First-principles data

Q: What does r2SCAN give for the Sr-Pt-Zn-In compound Sr2Pt4Zn3In (space group #115)?
A: The resistivity times mean free path along worst axis is 27.0 ×10⁻¹⁶ Ω m².

Task: estimate the r2SCAN result for Sc8SbAs3Te4 (space group #166).
Answer: resistivity times mean free path along worst axis 39.7 ×10⁻¹⁶ Ω m²

Task: estimate the r2SCAN result for the lanthanum yttrium copper arsenide LaYCu2As4 (space group #99).
Answer: resistivity times mean free path along worst axis 431 ×10⁻¹⁶ Ω m²

Q: What does r2SCAN give for the Ti-Rh-Pd-Au compound TiRhPdAu (space group #47)?
A: The resistivity times mean free path along worst axis is 44.7 ×10⁻¹⁶ Ω m².

Q: What does r²SCAN+rVV10 give for the yttrium silver sulfide Y3AgS (space group #62)?
A: The resistivity times mean free path along worst axis is 137 ×10⁻¹⁶ Ω m².

Q: What does r²SCAN+rVV10 give for the strontium hafnium telluride SrHf4Te8 (space group #12)?
A: The resistivity times mean free path along worst axis is 994 ×10⁻¹⁶ Ω m².

Task: estimate the r2SCAN result for the scandium titanium phosphide ScTi2P (space group #63).
Answer: resistivity times mean free path along worst axis 31.0 ×10⁻¹⁶ Ω m² and spin polarisation of current 2 %

Task: estimate the r2SCAN result for MgAu6Al5 (space group Cmmm).
Answer: resistivity times mean free path along worst axis 11.3 ×10⁻¹⁶ Ω m²